| Formula | Case | Functional | Remark | Result |
|---|---|---|---|---|
| SiMe4 adsorbed on α-cristobalite SiO2(101) with 2.4 OSiMe3 and 2.4 OH per nm² | coverage 0.61 per nm², intact | ωB97M-V//r2SCAN+rVV10 | not checked against measurements; distant slab atoms move, so it may depend on the cell's size; one of several forms of this termination | binding energy to the surface (negative if bound) -0.42 eV |
| Ta(NtBu)(NMe2)3 adsorbed on hydroxylated α-Al2O3(0001), with 15.3 bridging OH per nm² | coverage 0.73 per nm², intact | HSE06-D3//r2SCAN+rVV10 | not checked against measurements | binding energy to the surface (negative if bound) -1.24 eV |
| adsorbed SiH4 on Si(110):H with every surface Si site bearing one H | coverage 0.80 per nm², intact | HSE06-D3//r2SCAN+rVV10 | not checked against measurements | binding energy to the surface (negative if bound) -0.21 eV |
| acetylacetone (enol) adsorbed on amorphous HfO2 with 6.7 OH per nm² | coverage 0.84 per nm², intact | r2SCAN+rVV10 | not checked against measurements; one small patch, and a learned potential made the glass | binding energy to the surface (negative if bound) -1.41 eV |
| CH3CH(CH3)CH3* on Ru(0001) | - | rev-vdW-DF2 | this method missed its lab check | ΔE_ads (negative for stable adsorption) -0.54 eV; formation energy relative to CH4(g) and H2(g) 1.36 eV |